First-principles data

DFT (LDA) run on IrMgRuSn(110) slab (F-43m), d_slab = 6.7 Å finished: electron work function = 4.53 eV
WC run on A15 Nb3Ge (Pm-3n), Li substituting for Nb, 1 in 24 finished: DOS within ~0.4 eV of E_F = 0.959 states/eV per atom
hybrid DFT (HSE06) run on AlGaMgS2Se2 (C2) finished: bulk elastic modulus = 41 GPa
r2SCAN+SOC run on AsLaNRu (P4/nmm) (remark: doubtful: it includes the strain energy of another functional's geometry) finished: formation energy per atom = -0.98 eV atom⁻¹
DFT (PBEsol) run on Mo3TaTi2(11-20) slab (P3m1), d_slab = 9.1 Å finished: electron work function = 4.64 eV
hybrid DFT (HSE06) run on Br3ClPdTl2(010) slab (Amm2), d_slab = 15.2 Å finished: γ_surf = 0.14 J/m2
hybrid DFT (HSE06) run on TaP (I41md), Sc substituting for Ta, 1 in 18 (remark: doubtful: it includes the strain energy of another functional's geometry) finished: substitutional energy = 0.27 eV
DFT (PBEsol) run on P2Pd7Sn (Fmmm), zinc dopant on a palladium site (Zn(Pd)) (12-fold site), 1 of 21 replaced finished: DOS within ~0.4 eV of E_F = 0.471 states/eV per atom
HISS run on Ir3La2MnSi4 (C222), aluminum dopant on a silicon site (Al(Si)) (site 3 of 3), 1 of 12 replaced finished: DOS within ~0.4 eV of E_F = 0.436 states/eV per atom, spin polarization ratio near the Fermi energy = 3.97 %, total spin moment m_s of the cell = 11.61 μ_B, largest on-site spin moment = 4.052 μ_B
DFT (PBEsol) run on Al8EuFe4 (I4/mmm) finished: DOS within ~0.4 eV of E_F = 1.026 states/eV per atom, spin polarization ratio near the Fermi energy = 22.55 %, largest on-site spin moment = 6.529 μ_B
HISS+SOC run on AgAsIn2Se2(100) slab (I-4m2), d_slab = 6.4 Å (remark: doubtful: the run may have ended in a false, metastable or unconverged electronic or spin state) finished: theoretical electronic band gap = 0.15 eV
DFT (PBEsol) run on NiTaTi2(110) slab (P4/mmm), d_slab = 8.4 Å finished: γ_surf = 2.24 J/m2
sX-LDA run on Cs2H5N(010) slab (Cm), d_slab = 10.9 Å finished: CBM depth below vacuum = 0.77 eV
mBEEF run on CaNiSb2(100) slab (P4/nmm), d_slab = 10.8 Å finished: electron work function = 4.33 eV
AM05 run on Ba4O3 (P-43m) finished: isotropic shear modulus μ (Hill approximation) = 11.11 GPa, E_VRH = 30.50 GPa, stiffness matrix element C11 = 47.65 GPa, stiffness matrix element C12 = 35.87 GPa, stiffness matrix element C44 = 16.98 GPa, polycrystalline Poisson's ratio ν (Hill average) = 0.372
HSE03 run on CaScSe2 (P4/mmm), Na substituting for Ca, 1 in 8 finished: DOS within ~0.4 eV of E_F = 0.344 states/eV per atom
DFT (PBEsol) run on ordered Ga3.5Al0.5N3P (Cm), carbon dopant on a phosphorus site (C(P)) (next to 1 Al and 3 Ga), 1 of 4 replaced finished: substitutional energy = 0.99 eV
r2SCAN+rVV10 run on CaFe2LaO6 (R32), neutral iron vacancy (V(Fe)), relative to the pure elements, supercell of 40 atoms (remark: doubtful: it includes the strain energy of another functional's geometry) finished: formation enthalpy = 3.92 eV
DFT (r2SCAN) run on ordered Mg0.375Cd0.125Zn0.5O (C2), nickel dopant on a zinc site (Ni(Zn)) (site 1 of 3), 1 of 8 replaced finished: lattice parameter a = 7.756 Å, cell parameter along the b axis = 7.919 Å, c = 6.660 Å, mean distance between the dopant and its 4 nearest neighbours = 1.985 Å, ΔV/V (per-atom volumes) = -0.326 %
hybrid DFT (HSE06) run on RuV7(100) slab (I4/mmm), d_slab = 10.5 Å (remark: doubtful: it includes the strain energy of another functional's geometry) finished: γ_surf = 2.91 J/m2
HISS run on CuGaZr(100) slab (Pnma), d_slab = 12.9 Å finished: theoretical electronic band gap = 0.00 eV
DFT (r2SCAN) run on fluorite-type PtSn2 (Fm-3m), gold dopant on a tin site (Au(Sn)), 1 of 16 replaced (remark: doubtful) finished: substitutional energy = 0.27 eV
r2SCAN+SOC run on Hf2Zn3Ga (Fmmm), In substituting for Zn (site 2 of 2), 1 in 18 finished: DOS within ~0.4 eV of E_F = 0.377 states/eV per atom
hybrid DFT (HSE06) run on Al4Mg2Sr3(010) slab (C2/m), d_slab = 7.2 Å finished: theoretical electronic band gap = 0.00 eV